First-principles data

gaseous GeH2F, name: fluorogermyl radical / r2SCAN-D4//ωB97X-D3(BJ) (remark: not checked against measurements) / vertical IP: 9.41 eV / IE_ad: 8.39 eV / VEA: 1.26 eV / EA (adiabatic): 1.96 eV / vertical photodetachment energy of the anion: 2.45 eV
gaseous TeH, name: tellurium monohydride / CCSD(T)//ωB97X-D3(BJ) (remark: not checked against measurements) / vertical IP: 9.00 eV / IE_ad: 9.00 eV / VEA: 1.99 eV / vertical photodetachment energy of the anion: 2.00 eV
gaseous Rh(CO)2, name: dicarbonylrhodium / r2SCAN-D4//ωB97X-D3(BJ) (remark: not checked against measurements) / vertical IP: 8.35 eV / VEA: 1.49 eV / EA (adiabatic): 2.23 eV / vertical photodetachment energy of the anion: 2.47 eV
gaseous Al(OH)3, name: trihydroxoaluminium / PBE0-D3(BJ)//ωB97X-D3(BJ) (remark: not checked against measurements) / vertical IP: 11.38 eV / IE_ad: 10.70 eV
gaseous GeCl(OH)2, name: chlorodihydroxogermanium / B2GP-PLYP-D3(BJ)//ωB97X-D3(BJ) (remark: not checked against measurements) / vertical IP: 9.16 eV / IE_ad: 7.94 eV / VEA: 2.01 eV / EA (adiabatic): 3.04 eV / vertical photodetachment energy of the anion: 3.95 eV
gaseous BMe2(NHMe), name: dimethyl(methylamino)borane / r2SCAN-D4//ωB97X-D3(BJ) (remark: this method's mean absolute error is over its lab check's limit) / vertical IP: 9.28 eV
gaseous WCpH, name: (cyclopentadienyl)hydridotungsten / CCSD(T)//ωB97X-D3(BJ) (remark: not checked against measurements) / vertical IP: 6.55 eV / IE_ad: 6.36 eV / VEA: 0.91 eV / EA (adiabatic): 0.97 eV / vertical photodetachment energy of the anion: 0.94 eV
gaseous CoMe(CO), name: carbonyl(methyl)cobalt / r2SCAN-D4//ωB97X-D3(BJ) (remark: not checked against measurements) / vertical IP: 8.61 eV / IE_ad: 8.11 eV / VEA: 1.09 eV
gaseous HfI(NMe2)2, name: bis(dimethylamido)iodohafnium / ωB97M-V//ωB97X-D3(BJ) (remark: not checked against measurements) / vertical IP: 6.10 eV / IE_ad: 5.94 eV / EA (adiabatic): 0.53 eV
gaseous In(NH2), name: amidoindium / r2SCAN-D4//ωB97X-D3(BJ) (remark: not checked against measurements) / vertical IP: 8.50 eV / IE_ad: 7.86 eV
gaseous V(OH)3, name: trihydroxovanadium / PBE0-D3(BJ)//ωB97X-D3(BJ) (remark: not checked against measurements) / vertical IP: 8.46 eV / IE_ad: 7.61 eV / VEA: 0.28 eV / EA (adiabatic): 0.87 eV / vertical photodetachment energy of the anion: 1.54 eV
gaseous YI3, name: yttrium triiodide / PBE0-D3(BJ)//ωB97X-D3(BJ) (remark: not checked against measurements) / vertical IP: 9.14 eV / IE_ad: 8.86 eV / EA (adiabatic): 1.88 eV
gaseous WF, name: tungsten monofluoride / r2SCAN-D4//ωB97X-D3(BJ) (remark: not checked against measurements; includes a large, rough spin-orbit shift) / vertical IP: 8.32 eV / IE_ad: 8.09 eV
gaseous Si(iPr)4, name: tetraisopropylsilane / r2SCAN-D4//ωB97X-D3(BJ) (remark: not checked against measurements) / vertical IP: 8.39 eV / IE_ad: 7.84 eV
gaseous MoCl4I, name: tetrachloroiodomolybdenum / B2GP-PLYP-D3(BJ)//ωB97X-D3(BJ) (remark: not checked against measurements) / vertical IP: 8.53 eV / EA (adiabatic): 3.90 eV
gaseous IrCl(CO)3, name: tricarbonylchloroiridium / B2GP-PLYP-D3(BJ)//ωB97X-D3(BJ) (remark: not checked against measurements) / vertical IP: 9.35 eV / IE_ad: 9.29 eV / VEA: 1.27 eV / EA (adiabatic): 1.56 eV / vertical photodetachment energy of the anion: 1.75 eV
gaseous InMe(acac), name: (acetylacetonato)(methyl)indium / ωB97M-V//ωB97X-D3(BJ) (remark: not checked against measurements) / vertical IP: 6.92 eV / IE_ad: 5.75 eV / VEA: 0.91 eV / EA (adiabatic): 1.55 eV / vertical photodetachment energy of the anion: 2.16 eV
gaseous SbF, name: antimony monofluoride / PBE0-D3(BJ)//ωB97X-D3(BJ) (remark: not checked against measurements) / vertical IP: 8.73 eV / IE_ad: 8.67 eV / VEA: 1.19 eV / EA (adiabatic): 1.27 eV / vertical photodetachment energy of the anion: 1.33 eV
gaseous TaCl(NH2), name: amidochlorotantalum / PBE0-D3(BJ)//ωB97X-D3(BJ) (remark: not checked against measurements; a ground state's spin is unsure) / vertical IP: 7.23 eV / IE_ad: 7.01 eV / VEA: 0.74 eV / EA (adiabatic): 0.82 eV / vertical photodetachment energy of the anion: 0.99 eV
gaseous Ti(NCO)(OMe)3, name: (isocyanato)trimethoxotitanium / ωB97M-V//ωB97X-D3(BJ) (remark: not checked against measurements) / vertical IP: 10.00 eV / IE_ad: 9.35 eV / VEA: 0.04 eV / EA (adiabatic): 1.17 eV / vertical photodetachment energy of the anion: 2.04 eV
gaseous SiBr(OMe)3, name: bromotrimethoxysilane / r2SCAN-D4//ωB97X-D3(BJ) (remark: not checked against measurements) / vertical IP: 9.65 eV / IE_ad: 9.46 eV
gaseous InMe(PH3), name: methyl(phosphine)indium / PBE0-D3(BJ)//ωB97X-D3(BJ) (remark: not checked against measurements) / vertical IP: 7.01 eV / IE_ad: 6.69 eV
gaseous SbO2, name: antimony dioxide / CCSD(T)//ωB97X-D3(BJ) (remark: not checked against measurements) / vertical IP: 10.48 eV / VEA: 3.42 eV / EA (adiabatic): 3.64 eV / vertical photodetachment energy of the anion: 3.57 eV
gaseous RuHF3, name: trifluorohydridoruthenium / ωB97M-V//ωB97X-D3(BJ) (remark: not checked against measurements; a ground state's spin is unsure) / vertical IP: 10.90 eV / IE_ad: 10.63 eV / VEA: 1.62 eV / EA (adiabatic): 3.15 eV
gaseous WCp(CO)2(NO), name: dicarbonyl(cyclopentadienyl)(nitrosyl)tungsten / ωB97M-V//ωB97X-D3(BJ) (remark: not checked against measurements) / vertical IP: 7.68 eV / IE_ad: 7.45 eV / VEA: 0.17 eV / EA (adiabatic): 0.74 eV / vertical photodetachment energy of the anion: 1.46 eV
gaseous GaCl2(NMe3), name: dichloro(trimethylamine)gallium / ωB97M-V//ωB97X-D3(BJ) (remark: not checked against measurements) / vertical IP: 7.59 eV / IE_ad: 6.31 eV / VEA: 1.23 eV / EA (adiabatic): 2.30 eV / vertical photodetachment energy of the anion: 3.24 eV
gaseous Ta(GeH3)Cl4, name: tetrachloro(germyl)tantalum / B2GP-PLYP-D3(BJ)//ωB97X-D3(BJ) (remark: not checked against measurements) / vertical IP: 9.47 eV / IE_ad (rearranged cation structure): 8.24 eV / VEA: 1.91 eV / EA (adiabatic): 2.31 eV / vertical photodetachment energy of the anion: 2.68 eV
gaseous Hf(OiPr), name: isopropoxohafnium / PBE0-D3(BJ)//ωB97X-D3(BJ) (remark: not checked against measurements) / vertical IP: 6.14 eV / IE_ad: 5.96 eV
gaseous FeBr(CO)4, name: bromotetracarbonyliron / B2GP-PLYP-D3(BJ)//ωB97X-D3(BJ) (remark: not checked against measurements) / vertical IP: 8.99 eV
gaseous InMe(SH), name: methyl(sulfanyl)indium / ωB97M-V//ωB97X-D3(BJ) (remark: not checked against measurements) / vertical IP: 7.48 eV / IE_ad: 6.51 eV / VEA: 1.42 eV / EA (adiabatic): 1.91 eV / vertical photodetachment energy of the anion: 2.16 eV
gaseous NbO(OMe)3, name: trimethoxooxoniobium / PBE0-D3(BJ)//ωB97X-D3(BJ) (remark: not checked against measurements) / vertical IP: 9.73 eV / IE_ad: 9.33 eV / EA (adiabatic): 0.04 eV / vertical photodetachment energy of the anion: 1.14 eV
gaseous MoCpMe2, name: (cyclopentadienyl)dimethylmolybdenum / r2SCAN-D4//ωB97X-D3(BJ) (remark: not checked against measurements; a ground state's spin is unsure) / vertical IP: 6.77 eV / IE_ad: 6.05 eV / VEA: 0.57 eV / EA (adiabatic): 0.68 eV / vertical photodetachment energy of the anion: 0.72 eV